Calculated properties

Within PBE+D3(BJ), a free-standing 2D crystal of lithium hydroxide (P4/nmm) (4 ML) is found to have an energy of cleavage of 0.5 J/m².

Within PBE, the (001) surface of FeB-type NiY (film 8.2 angstroms in thickness) is found to have a vacuum work function of 3.1 eV.

Within PBE+D3, the (100) surface of CdCaF₄ (Pmmn) (film 3.9 angstroms in thickness) is found to have an electron affinity of 3.4 eV.

The (110) surface of VNbC2 (P4/mmm) (6.5 Å film) was studied in PBE, where its γ_surf equals 1.3 J/m².

Within PBEsol, the (110) surface of ordered Ge₀.₅Si₀.₅O₂ (C222₁) (film 15.0 angstroms in thickness) is found to have a γ_surf of 1.0 J/m².

Within HSE06@PBE, a free-standing 2D crystal of Sn₃S₅Se (R3) (thickness 1 layer) is found to have a calculated energy gap of 2.1 eV.

Within r2SCAN, Ga3Al2N5 (R3m) is found to have a lattice parameter along the a axis of 3.147 Å and a unit-cell edge length c of 38.56 Å.

Within PBE, a neutral missing Sb atom in Ga₆P₃Sb₂As (P1) (pure-element reservoirs, 48-atom supercell) (remark: doubtful: it relaxed to a cell whose proportions differ from the given one's by over 8%) is found to have a formation energy of 2.0 eV.